Calculated properties

[r²SCAN + SOC] stannous metaphosphate in Pbca: valence-band spin splitting = 0.00 meV, spin-splitting coefficient α_VB = 0.00 eV Å, conduction-electron spin splitting = 0.00 meV, spin-splitting parameter α of the conduction band = 0.00 eV Å
[r²SCAN + SOC] BaAgSeI in R3̄m: valence-band spin splitting = 0.00 meV, spin-splitting coefficient α_VB = 0.00 eV Å, conduction-electron spin splitting = 0.00 meV, spin-splitting parameter α of the conduction band = 0.00 eV Å